According to r2SCAN+rVV10, the etch step (*O)3Zr(OH) + HCl(g) → (*O)3ZrCl + H2O(g) (HCl replacing OH; Zr in place of the reacting Si atom) on OH-terminated SiO₂(101) (α-cristobalite, single silanols, 4.9 OH nm⁻²) (A_cell = 1.63 nm²) (remark: a lower adsorbed state, with the proton already passed, may exist) has a ZPE correction to the reactant adsorption energy of 0.06 eV.

At the r2SCAN+rVV10 level, the reaction Si3H8(g) + H* → SiH3* + Si2H6(g) (exchange with a surface group; the molecule's Si atom gives one of its own H atoms to the leaving group, and takes the surface's) at a surface Si atom on H/Si(001)-(2×1) with one subsurface C atom under the active site (in-plane supercell area 2.36 nm²) shows a zero-point energy correction to the adsorption energy before reaction of 0.03 eV and a ZPE contribution to the overall reaction energy, with reactants and products both at infinite separation of 0.00 eV.

According to r2SCAN+rVV10, the etch step (*Si)3SiH + Cl2(g) → (*Si)2SiHCl + *SiCl (Cl2 breaking the Si-Si back bond) on Si(111), with one H on each top Si atom (1.15 nm² cell) has a zero-point correction to the adsorption energy before reaction of 0.02 eV.